- Ba2ZnSb2 in No. 72: r²SCANh formation enthalpy -1.13 eV atom⁻¹
- rutile MoO2: r²SCAN+U formation enthalpy -2.05 eV atom⁻¹; vs measured: formation enthalpy -130 kcal/mol (tetragonal, TiO2 type, 298 K)
- MnCu4C2S2 in No. 1: r²SCAN+rVV10 formation enthalpy -0.24 eV atom⁻¹
- Na2Se2O7 in No. 2: HSE06 hybrid DFT formation enthalpy -1.06 eV atom⁻¹; vs measured: Na2Se2O7 (phase not stated): formation enthalpy -1322 kJ/mol (single crystal, 298.15 K, calorimetry)
- BaCuGaP2 in No. 26: r2SCAN meta-GGA formation enthalpy -0.73 eV atom⁻¹
- Pt2TiSiS6 in C2/m: r²SCAN+rVV10 formation enthalpy -0.74 eV atom⁻¹
- Y2ScNi2Bi5 in Pm: r²SCAN+rVV10 formation enthalpy -0.60 eV atom⁻¹
- Ag2RhSiSe5 in No. 2: r²SCAN+rVV10 formation enthalpy -0.22 eV atom⁻¹